Calculated properties

Ca3CdZnAs2S2 in R3m; r2SCAN, with the LDA for the positron; bulk positron lifetime 209 ps
I₄MgSn in P-3m1, #164, vacancy: Sn; r2SCAN, with the LDA for the positron; bulk positron lifetime 308 ps; positron fraction within 2 Å of the tin vacancy V_Sn 18 %
Ag₁₇F₉Pd in P3m1, #156; r2SCAN, with the LDA for the positron; bulk positron lifetime 133 ps
Al₈Ca₃Mg in P-4m2, #115; r2SCAN, with the LDA for the positron; bulk positron lifetime 196 ps
TaW2CoB3 in Cmcm; r2SCAN, with the LDA for the positron; bulk positron lifetime 91 ps